Crystal  Space group  Case  Functional  Mean density of states in a window of roughly ±0.4 eV centred on EF [states/eV per atom]
TaMo₃N₄  No. 187  neutral missing Mo atom (site 2 of 2), simulation box of 32 atoms  DFT-PBEsol  0.351
WGeSi  No. 107  -  vdW-DF-C09  0.193